Relaxed structures from a DFT study of InMe3 adsorbed on GaAs(100)-(2×2), ending in As dimers with one H each

They can include metastable forms and reference structures, such as a clean host or a free molecule. Learned potentials proposed many of the starting structures, and made any amorphous part.

A slab (As40C3Ga32H17In), relaxed in r2SCAN+rVV10 with the first 36 atoms held:
93
Lattice="11.2952 0 0 0 11.2952 0 0 0 35" pbc="T T F"
H 3.93 3.989 5
H 10.189 4.482 5
H 9.578 9.637 5
H 4.541 10.13 5
As 6.582 0.918 6.049
As 1.889 1.906 6.049
As 0.935 6.565 6.049
As 7.537 7.554 6.049
As 3.645 3.647 6.444
As 10.473 4.824 6.444
As 9.293 9.295 6.444
As 4.826 10.472 6.444
Ga 2.819 0.202 7.573
Ga 5.653 2.621 7.573
Ga 0.199 2.83 7.589
Ga 2.625 5.642 7.589
Ga 8.466 5.85 7.573
Ga 0.005 8.269 7.573
Ga 5.846 8.477 7.589
Ga 8.273 11.289 7.589
As 9.883 1.412 8.899
As 7.059 4.236 8.864
As 4.236 7.059 8.899
As 1.412 9.883 8.864
As 4.236 1.412 9.125
As 9.883 7.059 9.125
As 1.412 4.236 9.158
As 7.059 9.883 9.158
Ga 0 0 10.434
Ga 5.648 0 10.434
Ga 2.824 2.824 10.434
Ga 8.471 2.824 10.434
Ga 0 5.648 10.434
Ga 5.648 5.648 10.434
Ga 2.824 8.471 10.434
Ga 8.471 8.471 10.434
As 7.018 1.462 11.849
As 4.287 4.193 11.841
As 9.834 4.277 11.839
As 1.371 7.109 11.849
As 9.935 9.84 11.841
As 4.184 9.927 11.84
As 1.453 1.362 11.856
As 7.101 7.01 11.854
Ga 8.496 0.009 13.111
Ga 11.273 2.821 13.121
Ga 2.84 5.649 13.112
Ga 5.625 8.469 13.114
Ga 5.651 2.844 13.398
Ga 8.471 5.621 13.397
Ga 0.008 8.496 13.399
Ga 2.822 11.269 13.405
As 1.409 4.24 14.448
As 7.056 9.894 14.435
As 9.879 1.415 14.485
As 4.226 7.063 14.474
As 4.238 1.411 14.872
As 7.069 4.223 14.899
As 9.897 7.05 14.861
As 1.413 9.881 14.911
Ga 8.281 8.536 16.033
Ga 11.267 0.242 16.101
Ga 8.507 2.582 16.123
Ga 2.584 2.855 16.07
Ga 0.241 5.609 16.093
Ga 5.588 5.839 16.066
Ga 2.843 8.218 16.111
Ga 5.899 11.273 16.078
As 10.483 3.643 17.238
As 3.635 4.818 17.227
As 4.822 9.305 17.224
As 9.291 10.478 17.227
As 6.569 7.568 17.499
As 0.932 1.91 17.63
As 7.549 0.911 17.65
As 1.898 6.551 17.652
H 7.163 4.274 18.273
H 9.877 6.999 18.257
H 10.169 3.983 18.673
H 3.977 4.478 18.657
H 4.555 9.602 18.682
H 9.6 10.107 18.657
C 9.759 7.006 19.345
C 7.133 4.406 19.36
H 6.128 4.164 19.709
H 10.025 7.997 19.715
H 7.828 3.687 19.799
H 10.471 6.288 19.759
In 7.706 6.457 19.904
H 5.587 7.351 21.412
H 6.845 8.601 21.395
C 6.661 7.529 21.474
H 7.006 7.197 22.455

A slab (As40C3Ga32H17In), relaxed in r2SCAN+rVV10 with the first 36 atoms held:
93
Lattice="11.2952 0 0 0 11.2952 0 0 0 35" pbc="T T F"
H 3.93 3.989 5
H 10.189 4.482 5
H 9.578 9.637 5
H 4.541 10.13 5
As 6.582 0.918 6.049
As 1.889 1.906 6.049
As 0.935 6.565 6.049
As 7.537 7.554 6.049
As 3.645 3.647 6.444
As 10.473 4.824 6.444
As 9.293 9.295 6.444
As 4.826 10.472 6.444
Ga 2.819 0.202 7.573
Ga 5.653 2.621 7.573
Ga 0.199 2.83 7.589
Ga 2.625 5.642 7.589
Ga 8.466 5.85 7.573
Ga 0.005 8.269 7.573
Ga 5.846 8.477 7.589
Ga 8.273 11.289 7.589
As 9.883 1.412 8.899
As 7.059 4.236 8.864
As 4.236 7.059 8.899
As 1.412 9.883 8.864
As 4.236 1.412 9.125
As 9.883 7.059 9.125
As 1.412 4.236 9.158
As 7.059 9.883 9.158
Ga 0 0 10.434
Ga 5.648 0 10.434
Ga 2.824 2.824 10.434
Ga 8.471 2.824 10.434
Ga 0 5.648 10.434
Ga 5.648 5.648 10.434
Ga 2.824 8.471 10.434
Ga 8.471 8.471 10.434
As 1.453 1.362 11.849
As 4.288 4.192 11.84
As 9.831 4.279 11.841
As 7.101 7.01 11.85
As 9.932 9.842 11.839
As 4.185 9.926 11.841
As 7.019 1.461 11.857
As 1.371 7.109 11.854
Ga 8.494 0.003 13.121
Ga 11.271 2.814 13.111
Ga 2.847 5.65 13.113
Ga 5.631 8.47 13.112
Ga 5.649 2.85 13.405
Ga 8.463 5.623 13.399
Ga 0 8.498 13.397
Ga 2.821 11.275 13.398
As 1.416 4.224 14.435
As 7.063 9.879 14.448
As 9.887 1.409 14.485
As 4.245 7.056 14.474
As 4.234 1.413 14.871
As 7.059 4.238 14.912
As 9.87 7.068 14.861
As 1.402 9.896 14.899
Ga 0.19 5.582 16.033
Ga 11.26 0.241 16.122
Ga 8.5 2.582 16.101
Ga 2.573 2.845 16.078
Ga 5.628 5.901 16.111
Ga 2.884 8.28 16.065
Ga 8.231 8.509 16.094
Ga 5.888 11.264 16.069
As 10.476 3.639 17.228
As 3.649 4.813 17.225
As 4.836 9.301 17.226
As 9.284 10.476 17.238
As 1.903 6.551 17.499
As 7.54 0.913 17.63
As 0.924 1.912 17.65
As 6.573 7.568 17.653
H 9.887 7.114 18.239
H 1.306 9.84 18.293
H 10.169 4.011 18.658
H 3.915 4.515 18.683
H 4.493 9.642 18.655
H 9.599 10.136 18.673
C 9.997 7.105 19.328
C 1.333 9.699 19.378
H 9.724 6.114 19.695
H 9.286 7.826 19.738
H 2.337 9.935 19.732
H 0.638 10.417 19.821
In 0.754 7.645 19.902
H 1.606 5.479 21.363
H 2.857 6.734 21.425
C 1.783 6.55 21.468
H 1.423 6.861 22.45

A slab (As40C3Ga32H17In), relaxed in r2SCAN+rVV10 with the first 36 atoms held:
93
Lattice="11.2952 0 0 0 11.2952 0 0 0 35" pbc="T T F"
H 3.93 3.989 5
H 10.189 4.482 5
H 9.578 9.637 5
H 4.541 10.13 5
As 6.582 0.918 6.049
As 1.889 1.906 6.049
As 0.935 6.565 6.049
As 7.537 7.554 6.049
As 3.645 3.647 6.444
As 10.473 4.824 6.444
As 9.293 9.295 6.444
As 4.826 10.472 6.444
Ga 2.819 0.202 7.573
Ga 5.653 2.621 7.573
Ga 0.199 2.83 7.589
Ga 2.625 5.642 7.589
Ga 8.466 5.85 7.573
Ga 0.005 8.269 7.573
Ga 5.846 8.477 7.589
Ga 8.273 11.289 7.589
As 9.883 1.412 8.899
As 7.059 4.236 8.864
As 4.236 7.059 8.899
As 1.412 9.883 8.864
As 4.236 1.412 9.125
As 9.883 7.059 9.125
As 1.412 4.236 9.158
As 7.059 9.883 9.158
Ga 0 0 10.434
Ga 5.648 0 10.434
Ga 2.824 2.824 10.434
Ga 8.471 2.824 10.434
Ga 0 5.648 10.434
Ga 5.648 5.648 10.434
Ga 2.824 8.471 10.434
Ga 8.471 8.471 10.434
As 1.453 1.362 11.849
As 4.288 4.192 11.84
As 9.831 4.279 11.841
As 7.101 7.01 11.85
As 9.932 9.842 11.839
As 4.184 9.926 11.841
As 7.019 1.462 11.857
As 1.371 7.109 11.854
Ga 8.494 0.003 13.121
Ga 11.271 2.814 13.111
Ga 2.847 5.65 13.113
Ga 5.631 8.47 13.112
Ga 5.649 2.85 13.405
Ga 8.463 5.623 13.399
Ga 0 8.498 13.397
Ga 2.821 11.275 13.398
As 1.416 4.225 14.435
As 7.062 9.879 14.447
As 9.887 1.409 14.485
As 4.246 7.056 14.474
As 4.233 1.413 14.872
As 7.058 4.238 14.911
As 9.87 7.068 14.861
As 1.402 9.896 14.899
Ga 0.191 5.582 16.033
Ga 11.26 0.242 16.122
Ga 8.5 2.582 16.101
Ga 2.573 2.846 16.078
Ga 5.628 5.901 16.111
Ga 2.884 8.279 16.065
Ga 8.231 8.509 16.093
Ga 5.888 11.264 16.069
As 10.476 3.64 17.227
As 3.65 4.813 17.225
As 4.837 9.301 17.227
As 9.283 10.476 17.237
As 1.903 6.551 17.499
As 7.54 0.914 17.63
As 0.923 1.913 17.65
As 6.574 7.568 17.652
H 9.887 7.108 18.255
H 1.293 9.844 18.265
H 10.168 4.011 18.657
H 3.916 4.515 18.683
H 4.495 9.641 18.656
H 9.598 10.135 18.673
C 10.005 7.105 19.343
C 1.329 9.713 19.351
H 9.743 6.114 19.716
H 2.335 9.957 19.695
H 9.292 7.823 19.754
H 0.635 10.432 19.793
In 0.762 7.662 19.9
H 1.577 5.536 21.444
H 2.892 6.724 21.364
C 1.814 6.6 21.473
H 1.525 6.988 22.451

A slab (As40C3Ga32H17In), relaxed in r2SCAN+rVV10 with the first 36 atoms held:
93
Lattice="11.2952 0 0 0 11.2952 0 0 0 35" pbc="T T F"
H 3.93 3.989 5
H 10.189 4.482 5
H 9.578 9.637 5
H 4.541 10.13 5
As 6.582 0.918 6.049
As 1.889 1.906 6.049
As 0.935 6.565 6.049
As 7.537 7.554 6.049
As 3.645 3.647 6.444
As 10.473 4.824 6.444
As 9.293 9.295 6.444
As 4.826 10.472 6.444
Ga 2.819 0.202 7.573
Ga 5.653 2.621 7.573
Ga 0.199 2.83 7.589
Ga 2.625 5.642 7.589
Ga 8.466 5.85 7.573
Ga 0.005 8.269 7.573
Ga 5.846 8.477 7.589
Ga 8.273 11.289 7.589
As 9.883 1.412 8.899
As 7.059 4.236 8.864
As 4.236 7.059 8.899
As 1.412 9.883 8.864
As 4.236 1.412 9.125
As 9.883 7.059 9.125
As 1.412 4.236 9.158
As 7.059 9.883 9.158
Ga 0 0 10.434
Ga 5.648 0 10.434
Ga 2.824 2.824 10.434
Ga 8.471 2.824 10.434
Ga 0 5.648 10.434
Ga 5.648 5.648 10.434
Ga 2.824 8.471 10.434
Ga 8.471 8.471 10.434
As 1.453 1.362 11.849
As 4.285 4.195 11.839
As 9.832 4.279 11.841
As 7.101 7.009 11.849
As 9.936 9.839 11.84
As 4.184 9.926 11.841
As 7.018 1.462 11.854
As 1.371 7.109 11.857
Ga 8.494 0.003 13.113
Ga 11.279 2.822 13.112
Ga 2.846 5.65 13.121
Ga 5.623 8.462 13.111
Ga 5.647 2.85 13.397
Ga 8.468 5.627 13.398
Ga 0.002 8.498 13.405
Ga 2.816 11.271 13.399
As 1.415 4.231 14.448
As 7.064 9.872 14.435
As 9.893 1.408 14.474
As 4.239 7.057 14.485
As 4.223 1.421 14.861
As 7.049 4.248 14.899
As 9.881 7.06 14.871
As 1.411 9.886 14.911
Ga 5.838 11.23 16.033
Ga 11.275 0.253 16.111
Ga 8.531 2.632 16.065
Ga 2.583 2.862 16.093
Ga 0.24 5.616 16.069
Ga 5.612 5.889 16.122
Ga 2.852 8.23 16.101
Ga 8.22 8.493 16.078
As 10.483 3.654 17.226
As 3.636 4.828 17.237
As 4.829 9.287 17.227
As 9.297 10.46 17.224
As 7.551 0.903 17.499
As 1.892 6.561 17.63
As 6.571 7.56 17.65
As 0.926 1.921 17.652
H 4.238 1.469 18.242
H 6.953 4.195 18.282
H 10.141 3.994 18.656
H 3.95 4.488 18.673
H 4.521 9.659 18.657
H 9.564 10.163 18.682
C 4.351 1.46 19.331
C 6.98 4.058 19.368
H 4.082 0.468 19.698
H 3.639 2.179 19.743
H 7.985 4.295 19.721
H 6.285 4.776 19.809
In 6.403 2.005 19.9
H 8.51 1.104 21.423
H 7.258 11.145 21.375
C 7.436 0.921 21.47
H 7.079 1.24 22.451

A slab (As40C3Ga32H17In), relaxed in r2SCAN+rVV10 with the first 36 atoms held:
93
Lattice="11.2952 0 0 0 11.2952 0 0 0 35" pbc="T T F"
H 3.93 3.989 5
H 10.189 4.482 5
H 9.578 9.637 5
H 4.541 10.13 5
As 6.582 0.918 6.049
As 1.889 1.906 6.049
As 0.935 6.565 6.049
As 7.537 7.554 6.049
As 3.645 3.647 6.444
As 10.473 4.824 6.444
As 9.293 9.295 6.444
As 4.826 10.472 6.444
Ga 2.819 0.202 7.573
Ga 5.653 2.621 7.573
Ga 0.199 2.83 7.589
Ga 2.625 5.642 7.589
Ga 8.466 5.85 7.573
Ga 0.005 8.269 7.573
Ga 5.846 8.477 7.589
Ga 8.273 11.289 7.589
As 9.883 1.412 8.899
As 7.059 4.236 8.864
As 4.236 7.059 8.899
As 1.412 9.883 8.864
As 4.236 1.412 9.125
As 9.883 7.059 9.125
As 1.412 4.236 9.158
As 7.059 9.883 9.158
Ga 0 0 10.434
Ga 5.648 0 10.434
Ga 2.824 2.824 10.434
Ga 8.471 2.824 10.434
Ga 0 5.648 10.434
Ga 5.648 5.648 10.434
Ga 2.824 8.471 10.434
Ga 8.471 8.471 10.434
As 1.454 1.361 11.847
As 4.274 4.227 11.838
As 9.835 4.276 11.833
As 9.899 9.854 11.837
As 7.031 1.428 11.853
As 7.097 7.013 11.859
As 1.405 7.096 11.854
As 4.191 9.919 11.85
Ga 11.275 2.818 13.106
Ga 5.629 8.465 13.145
Ga 2.898 5.7 13.191
Ga 8.444 11.247 13.19
Ga 5.653 2.851 13.324
Ga 11.293 8.494 13.322
Ga 8.474 5.616 13.389
Ga 2.817 11.274 13.395
As 1.42 4.245 14.431
As 9.873 1.405 14.47
As 4.295 7.111 14.615
As 7.01 9.825 14.579
As 4.243 1.466 14.802
As 7.053 4.19 14.839
As 9.929 7.064 14.798
As 1.354 9.875 14.837
Ga 2.595 2.869 16.043
Ga 0.239 5.622 16.044
Ga 5.794 0.018 16.096
Ga 11.253 0.231 16.073
Ga 8.493 2.584 16.077
Ga 2.801 8.323 16.123
Ga 8.311 8.414 16.122
Ga 5.705 5.814 16.155
As 10.473 3.655 17.201
As 3.643 4.845 17.239
As 9.268 10.466 17.239
As 4.099 10.026 17.407
H 3.029 11.099 17.488
As 7.531 0.916 17.615
As 0.927 1.914 17.597
As 1.888 6.573 17.614
As 7.437 6.702 17.633
H 10.16 3.998 18.638
H 3.903 4.471 18.684
H 9.614 10.177 18.685
H 5.359 7.514 18.915
H 6.621 8.812 18.866
C 6.42 7.749 19.017
H 6.778 7.439 19.998
In 4.437 9.7 20.014
H 3.24 7.299 20.499
H 6.827 10.903 20.532
H 5.537 0.794 20.704
H 2.056 8.585 20.703
C 3.082 8.29 20.922
C 5.828 11.065 20.936
H 3.231 8.261 22
H 5.838 10.923 22.016

A slab (As40C3Ga32H17In), relaxed in r2SCAN+rVV10 with the first 36 atoms held:
93
Lattice="11.2952 0 0 0 11.2952 0 0 0 35" pbc="T T F"
H 3.93 3.989 5
H 10.189 4.482 5
H 9.578 9.637 5
H 4.541 10.13 5
As 6.582 0.918 6.049
As 1.889 1.906 6.049
As 0.935 6.565 6.049
As 7.537 7.554 6.049
As 3.645 3.647 6.444
As 10.473 4.824 6.444
As 9.293 9.295 6.444
As 4.826 10.472 6.444
Ga 2.819 0.202 7.573
Ga 5.653 2.621 7.573
Ga 0.199 2.83 7.589
Ga 2.625 5.642 7.589
Ga 8.466 5.85 7.573
Ga 0.005 8.269 7.573
Ga 5.846 8.477 7.589
Ga 8.273 11.289 7.589
As 9.883 1.412 8.899
As 7.059 4.236 8.864
As 4.236 7.059 8.899
As 1.412 9.883 8.864
As 4.236 1.412 9.125
As 9.883 7.059 9.125
As 1.412 4.236 9.158
As 7.059 9.883 9.158
Ga 0 0 10.434
Ga 5.648 0 10.434
Ga 2.824 2.824 10.434
Ga 8.471 2.824 10.434
Ga 0 5.648 10.434
Ga 5.648 5.648 10.434
Ga 2.824 8.471 10.434
Ga 8.471 8.471 10.434
As 1.456 1.359 11.843
As 4.28 4.221 11.843
As 9.829 4.282 11.835
As 9.908 9.846 11.843
As 4.191 9.919 11.846
As 7.028 1.441 11.851
As 7.099 7.012 11.858
As 1.391 7.1 11.853
Ga 11.274 2.819 13.094
Ga 5.63 8.463 13.136
Ga 2.882 5.694 13.169
Ga 8.452 11.262 13.167
Ga 5.657 2.849 13.35
Ga 8.469 5.624 13.4
Ga 0 8.49 13.354
Ga 2.819 11.27 13.394
As 1.418 4.236 14.421
As 9.888 1.402 14.459
As 7.002 9.861 14.54
As 4.261 7.117 14.58
As 4.25 1.444 14.809
As 9.923 7.046 14.842
As 7.074 4.195 14.873
As 1.379 9.866 14.854
Ga 2.598 2.842 16.017
Ga 11.276 0.222 16.058
Ga 8.524 2.563 16.087
Ga 0.267 5.599 16.065
Ga 5.614 5.782 16.097
Ga 8.332 8.51 16.068
Ga 5.774 11.276 16.122
Ga 2.847 8.342 16.16
As 10.542 3.588 17.216
As 3.614 4.806 17.219
As 9.293 10.499 17.231
As 4.289 9.848 17.488
As 7.531 0.921 17.609
As 0.984 1.859 17.584
As 1.901 6.568 17.623
As 6.896 7.234 17.578
H 8.686 5.445 17.657
H 3.288 10.858 18.011
C 8.162 5.994 18.436
H 3.932 4.429 18.648
H 10.253 3.898 18.666
H 9.617 10.153 18.666
H 8.88 6.556 19.031
H 7.62 5.296 19.073
In 5.536 8.602 19.531
H 3.998 6.343 19.981
H 7.407 10.6 19.991
C 4.23 7.221 20.58
C 6.984 9.809 20.606
H 3.295 7.721 20.831
H 7.786 9.164 20.97
H 4.723 6.908 21.502
H 6.488 10.26 21.467

The free adsorbate (C3H9In), relaxed in r2SCAN+rVV10:
13
C3H9In
In -0.017 0.004 0.006
C -0.731 -1.935 -0.656
H -0.091 -2.72 -0.249
H -0.68 -2.004 -1.744
H -1.755 -2.121 -0.338
C -1.204 1.232 1.341
H -0.855 1.087 2.366
H -2.259 0.965 1.302
H -1.092 2.29 1.101
C 1.918 0.707 -0.679
H 2.64 -0.109 -0.719
H 1.818 1.107 -1.691
H 2.308 1.499 -0.04
